Computed values

The (111) surface of NiPtGe (P4/nmm) (no spin) was studied in r2SCAN meta-GGA, where its surface formation energy equals 1.3 J/m^2.